First-principles data

According to HSE06 on r2SCAN geometries, an O atom (bonded to 1 Ga and 2 Zn; 2.96 Å from the defect) at an O vacancy (charge +2; the missing O was bonded to 4 Zn; nearest metals Zn at 1.9 Å, Zn at 2.0 Å, Zn at 2.2 Å, Zn at 2.5 Å and Zn at 3.4 Å) in amorphous In-Ga-Zn oxide (In:Ga:Zn = 1:1:4) (remark: such values missed their lab check; a learned potential made the glass; includes a lasting rearrangement of the glass) has a ¹⁷O quadrupole coupling C_Q (eQV_zz/h) of 4.88 MHz.
At the r²SCAN level, a (Si2Ga)≡N• dangling bond near the Si₃N₄/polar GaN interfaces (interface 1, GaN (0001) (Ga face)/amorphous Si₃N₄, d = 1.3 Å into the Si₃N₄) (remark: one site in one model; the carrier is trapped on other atoms nearby; involves a charge at which the stack's own anions bond to each other; the same calculation in HSE06 missed its lab check) shows an effective correlation energy U_eff at charge state 0 of 0.35 eV.
At the r²SCAN level, an O atom (bonded to 1 Ga and 2 Zn; 2.94 Å from the defect) at an O vacancy (charge +2; the missing O was bonded to 2 Ga and 1 Zn; nearest metals Ga at 1.9 Å, Ga at 2.2 Å, Zn at 2.5 Å, Ga at 3.4 Å and Ga at 3.5 Å) in amorphous Ga-Zn mixed oxide with a molar Ga-to-Zn ratio of 2:1 (remark: such values missed their lab check; a learned potential made the glass) shows a ¹⁷O quadrupole coupling C_Q (eQV_zz/h) of 5.25 MHz and an EFG tensor asymmetry of 0.88.
At the r²SCAN level, a Zn atom (bonded to 5 O; to 4 O without the defect; 3.56 Å from the defect) at interstitial H (charge -1; as H on metal; nearest metals Zn at 1.6 Å, Zn at 1.7 Å, Ga at 3.3 Å, Zn at 3.4 Å and Zn at 3.5 Å) in amorphous Ga-Zn mixed oxide with a molar Ga-to-Zn ratio of 1:5 (remark: not checked against measurements; a learned potential made the glass; usually not the lowest form at this charge; includes a lasting rearrangement of the glass; without the cell's charged background, about 0.2 eV higher per unit of positive charge; with the core hole its sign may differ) shows an initial-state ΔBE(Zn 1s) vs. the Zn mean in the defect-free film of -0.12 eV and a Zn 1s binding energy shift without final-state effects, relative to the same atom in the absence of the defect of -0.40 eV.
According to RPBE + harmonic transition-state theory on rescaled rev-vdW-DF2 geometries and vibrations, near-surface diffusion of N deeper into Al/Ni-terminated NiAl(110) (adsorbed nitrogen at 5.7 atoms per nm² (4 per cell), only the most loosely bound atom leaving the adlayer, from its most favorable surface site to its most favorable site at most 2.15 Å below the surface) (remark: not checked against measurements) has a decimal logarithm of the rate constant k in reciprocal seconds at 200 °C of -3.7, a decimal logarithm of the rate constant k in reciprocal seconds at 300 °C of -0.8 and a decimal logarithm of the rate constant k in reciprocal seconds at 400 °C of 1.3.
According to RPBE//r2SCAN+rVV10, the reaction O-SiMe(OMe)2* + O3 → O-Si(OMe)2(OOOMe)* (oxidant's insertion; following O-H* + SiMe(OMe)3 → O-SiMe(OMe)2* + MeOH; the grafted Si is bonded to one O of the surface) on α-cristobalite SiO₂(101) with 4.9 single Si-OH groups per nm² (cell cross-section 1.63 nm² parallel to the surface) (remark: not checked against measurements; a spin crossing wasn't calculated; one determinant describes ozone poorly; other bonds change too) has an activation energy from the adsorbed state of 1.34 eV, a transition-state energy relative to the separated reactants of 1.39 eV, a reverse barrier (largest rise from a minimum to a saddle) of 3.24 eV and an E_a,overall (largest energy increase from any state to a later one) of 1.39 eV.
At the r2SCAN+rVV10 level, a surface Zn atom (bonded to F, and to C of the adsorbate; 0.4 Å above the adsorbate-free surface's top heavy atom) beside reacted GaMe3 (split into C2H6Ga (on F and O) and CH3 (on Zn)) on fluorinated hexagonal (wurtzite) ZnO(101̄0) with a surface F density of 11.9 nm⁻² (θ = 0.75 nm⁻²) (remark: the surface is metastable, as it has a lower form; other products may be lower) shows a Zn–F bond length of 1.82 Å and a Zn–C bond length to the adsorbate of 1.90 Å.
At the HSE06 on r2SCAN geometries level, an O atom (bonded to 1 In, 2 Ga and 1 Zn; 3.01 Å from the defect) at an O vacancy (charge +2; the missing O was bonded to 1 In, 1 Ga and 1 Zn; nearest metals Ga at 1.9 Å, Zn at 2.1 Å, In at 3.0 Å, In at 3.1 Å and In at 3.4 Å) in amorphous indium gallium zinc oxide with an atomic ratio of In:Ga:Zn = 1:2:1 (remark: such values missed their lab check; a learned potential made the glass; the structure isn't a minimum in HSE06; includes a lasting rearrangement of the glass; the sign means little, as η is near 1) shows a ¹⁷O quadrupole coupling C_Q (eQV_zz/h) of -2.96 MHz.
According to HSE, Cu on Mg's site in MgO (Fm-3m) (charge +1, spin 1, about Oh symmetry, nucleus: O with 1 Cu at 2.03 Å and 5 Mg at 2.11 to 2.21 Å, 2.03 Å from the atom with the most spin, mean of 6 alike) has an a_iso(¹⁷O) of -21.2 MHz, an axial component of the ¹⁷O hyperfine tensor, (A∥ − A_iso)/2 of -13.6 MHz, a ¹⁷O NQCC of -4.38 MHz, an asymmetry parameter of the electric-field-gradient (EFG) tensor of 0.00, an integrated spin magnetization in the atom's Voronoi volume of 0.151 electrons and a N_s↑ − N_s↓ in the atom's PAW sphere of 0.006 electrons.
At the optB86b-vdW on r2SCAN geometries level, nickel diffusing by the vacancy mechanism in intermetallic OsAl (Pm3̄m) (on the Os sublattice, in a pair with one Os vacancy) (remark: the same calculation in r2SCAN missed its lab check; an upper bound) shows a diffusion activation energy at constant vacancy concentration of 2.77 eV.
At the harmonic transition-state theory on optB88-vdW//rev-vdW-DF2 level, the reaction Al(N(CH3)2)(hfac)* → Al(N(CH3)2)* + hfac* on Al/Cu-terminated η2-CuAl(001) (axes b < c < a) (hfac: hexafluoroacetylacetonate) (remark: the same calculation in rev-vdW-DF2 missed its lab check on barriers; the barrier may be too low, as DFT didn't follow the whole path) shows a log10(k_1/s⁻¹), forward step, T = 200 °C of -0.7, a log10(k_1/s⁻¹), forward step, T = 300 °C of 1.8, a log10(k_1/s⁻¹), forward step, T = 400 °C of 3.6 and a lg(k_rev/s⁻¹) at 300 °C, site-normalised, unit coverages of 7.5.
According to HSE, a B_Ga-Mn_Ga pair in wurtzite gallium nitride (charge +1, spin 3/2, about C1 symmetry, nucleus: N with 1 Mn at 1.88 Å and 3 Ga at 2.00 to 2.01 Å, 1.88 Å from the atom with the most spin) has a principal component of A(¹⁴N) with the smallest absolute value of -0.76 MHz, a ¹⁴N A-tensor eigenvalue of intermediate magnitude of -2.07 MHz, a ¹⁴N HFC tensor principal value of greatest magnitude of -9.12 MHz and a core-polarization contribution to the ¹⁴N isotropic hyperfine coupling constant of 2.15 MHz.
At the LAK on r2SCAN geometries level, a Ga atom (bonded to 5 O; 3.55 Å from the defect) at an O vacancy (charge 0; the missing O was bonded to 1 Ga and 2 Zn; nearest metals Ga at 1.5 Å, Zn at 1.6 Å, Zn at 2.5 Å, Ga at 3.2 Å and Ga at 3.5 Å) in amorphous Ga-Zn oxide (Ga:Zn = 5:1) (remark: such values missed their lab check; a learned potential made the glass) shows a nuclear quadrupole coupling constant C_Q of ⁷¹Ga of -8.4 MHz.
At the r²SCAN level, cubic SrTiO₃ (Pm-3m) with W at 6.25% of the Ti positions and a dopant density of 1.0 × 10²¹ /cm³ (periodically repeated neutral dopants, lattice constants fixed at the undoped r2SCAN values, no SOC) (remark: the same calculation in HSE06 missed its lab check) shows a Fermi level relative to the valence band maximum of 2.620 eV, an electron optical effective mass of 0.767 m₀ and a ħω_p of 1.94 eV.
At the LAK on r2SCAN geometries level, a Zn atom (bonded to 5 O at 2.01 to 2.28 Å) in amorphous In-Ga-Zn oxide (In:Ga:Zn = 1:1:2) (defect-free, quenched sample 8) (remark: such values missed their lab check; a learned potential made the glass) shows a nuclear quadrupole coupling constant C_Q of ⁶⁷Zn of 8.4 MHz.
According to transition-state theory on r2SCAN+rVV10, the reaction Si-O + H2 → Si-H + H-O of one molecule with one Si-O bond in ZrSiO₄ with an amorphous structure (single typical site, bond length 1.67 Å, target Si coordination: 4 O, leaving O coordination: 1 Si and 2 Zr, angles to the bond at O: 126°, 129°) (remark: not checked against measurements; a learned potential made the glass; includes the molecule's move from another atom, where it may react more easily; no tunnelling or back reaction) has a log10 prefactor (s⁻¹, incl. ZPE term, 25 °C) of 12.7, a log10 prefactor (s⁻¹, incl. ZPE term, 400 °C) of 12.6 and a log10 prefactor (s⁻¹, incl. ZPE term, 900 °C) of 12.5.
At the HSE06 on r2SCAN+rVV10 geometries level, the 8-formula-unit BaZrO₃ perovskite supercell with 1 Si substituted for Zr (space group Cm (No. 8), no stress) (remark: not checked against measurements; its symmetry isn't settled) shows a calculated band-gap energy of 4.66 eV.
According to HSE06 (relaxed in HSE06), interstitial H in amorphous In-Ga-Sn oxide (In:Ga:Sn = 4:1:1) (remark: a learned potential made the glass; not checked against measurements; in r2SCAN it would probably ionise first at most sites) has a standard deviation over sites of the lowest single-hop migration barrier for H moving between metal atoms, charge state -1 of 0.40 eV.
According to PBEsol on HSE06 geometries, Se on Si's site next to interstitial Cl in diamond cubic Si (Fd-3m) (charge 0, spin 1/2, about Cs symmetry, nucleus: Si with 3 Si at 2.34 to 2.35 Å and 1 Se at 2.41 Å, 4.15 Å from the atom with the most spin) (remark: probably depends on the cell's size; sensitive to the k-mesh) has an integrated spin magnetization in the atom's Voronoi volume of 0.044 electrons.
According to HSE06 ΔSCF on r2SCAN geometries, an O atom (neighbours In at 2.06 Å (which has 5 O), In at 2.09 Å (4 O), In at 2.10 Å (5 O); 2.63 Å from the defect) at interstitial H (charge -1; as H on metal; nearest metals Zn at 1.8 Å, In at 2.0 Å, In at 3.3 Å, In at 3.3 Å and In at 3.4 Å) in amorphous In-Zn mixed oxide with a molar In-to-Zn ratio of 5:1 (remark: not checked against measurements; a learned potential made the glass; usually not the lowest form at this charge; without the cell's charged background, about 0.2 eV higher per unit of positive charge) has an O 1s core-level binding energy shift relative to the O average in the defect-free film of -0.09 eV.
According to PBEsol on HSE06 geometries, Cl on O's site next to Hf on Al's site in α-Al2O3 (R-3c) (charge +1, spin 1/2, about C1 symmetry, nucleus: Al with 6 O at 1.84 to 2.00 Å, 3.48 Å from the atom with the most spin) has an e²qQ/h of ²⁷Al of -4.51 MHz and an integrated spin magnetization in the atom's Voronoi volume of 0.006 electrons.
According to r2SCAN + T-matrix and Boltzmann transport, Mo_Al in wurtzite aluminum nitride (P6₃mc) (within the relaxation time approximation at 300 K, 1 × 10^20 defects per cm^3, each with charge -1 and 4 unpaired electrons, no scattering by free carriers) (remark: this method missed its lab check on dopants that give free carriers; the defect's scattering is probably a little low; leaves out scattering by the defect's spin or reorientation; rough, as an atom is too loosely held to be harmonic) has a vibrational frequency below which modes carry 50% of the phonon heat flux of 6.7 THz and a Λ_ph at 50% cumulative κ_ph of 50 nm.
At the harmonic transition-state theory on RPBE//rev-vdW-DF2 level, the surface reaction BF_ads + H_ads → HF_ads + B_ads on Pt(111) (remark: the saddle is only one stage's, and another may be higher; DFT didn't follow the whole path) shows a common logarithm of the rate constant of the forward reaction in s⁻¹ per site, at 200 °C and unit coverages of -12.7, a common logarithm of the rate constant of the forward reaction in s⁻¹ per site, at 300 °C and unit coverages of -8.2, a common logarithm of the rate constant of the forward reaction in s⁻¹ per site, at 400 °C and unit coverages of -5.1 and a lg(k_rev/s⁻¹) at 300 °C, site-normalised, unit coverages of 8.4.
According to r2SCAN on HSE06 geometries, Co_Hf in hafnium silicate (HfSiO₄) (I4₁/amd) (charge -1, spin 2, about C2v symmetry, nucleus: Si with 4 O at 1.61 to 1.62 Å, 2.79 Å from the atom with the most spin) (remark: the isotropic part lacks core polarization) has a ²⁹Si isotropic hyperfine coupling constant of 3.14 MHz and an anisotropic HF interaction constant b for ²⁹Si (defined by A∥ = a + 2b) of -0.55 MHz.